{"formula": "low-density non-crystalline InGaZnO4 (mass density 4.75 g/cm³)", "case": "In atom (with a share of the trapped electrons; neighbours O at 2.13 and 2.19 Å; nearest metal Zn at 3.25 Å; 3.08 Å from the defect) at an O vacancy holding one H (charge -1; as H on metal; the missing O was bonded to 2 In and 1 Ga; nearest metals Ga at 1.9 Å, In at 2.0 Å, In at 3.1 Å, Zn at 3.1 Å and In at 3.8 Å)", "xc": "HSE06 on r²SCAN geometries", "remark": "such values missed their lab check, which had only other elements; a learned potential made the glass; it may ionize in a larger cell; metals trap two of the electrons, and in HSE06 such forms are almost never as stable as charge +1", "quadrupole coupling constant C_Q of ¹¹⁵In [MHz]": 464, "electric field gradient asymmetry parameter": 0.69}